We ran MACE-MPA-0 (machine-learned potential) on PbCaK2Cl6 [Fm-3m, #225] (remark: without LO-TO splitting) and found that its highest-frequency Γ mode without LO–TO splitting is 260 cm^-1.
When Hg3AsCl3 [Pm, #6] is calculated with PET-OMAD-S (machine-learned potential) (remark: without LO-TO splitting), the highest-frequency Γ mode without LO–TO splitting is 262 cm^-1.
We ran DFT-PBEsol on MnLa2CaO6 [R-3, #148] and found that its compression modulus is 135 GPa.
When Co3MnLa2P4 [P-4m2, #115] (in the unit cell of La2MnIr3P4) is calculated with DFT-PBEsol, the average nearest-neighbor distance ⟨d_NN⟩ is 2.510 Å and the average distance from the Co site to its first coordination shell is 2.364 Å.
When AgLaO [P4/nmm, #129] is calculated with mBEEF, the formation enthalpy is -2.22 eV per atom.
When CrSiO3 [Pmma, #51] (parallel spins) is calculated with SCAN0, the largest on-site spin moment is 3.732 μB.
When Sr4SeTe3 [Cmmm, #65] (uniaxial strain ε = +2.4% along [100]) is calculated with PBEsol+D3, the m_h* (harmonic average over directions) is 0.369 m₀.
We ran DFT-HSE06 on Lu3O4Br [P4/mmm] and found that its calculated E_g is 2.47 eV.